{"compound": "filled skutterudite UFe₄P₁₂", "method": "hybrid DFT (HSE06)", "calculated least direct gap [eV]": 1.27, "expt.": "band gap 0.05 eV (filled skutterudite, single crystal, transport gap from exp(Eg/2kT) fit, resistivity vs temperature)"}